{"formula": "Sc3HfAg2", "sg": "P4/mmm", "xc": "r2SCAN meta-GGA", "ρλ along the worst axis [×10⁻¹⁶ Ω m²]": 27.8}
{"formula": "SrMg6Zn2", "sg": "#123", "xc": "r2SCAN meta-GGA", "absolute value of the nuclear quadrupole coupling constant of zinc [MHz]": 3.35, "highest Zn NQR frequency [MHz]": 1.00}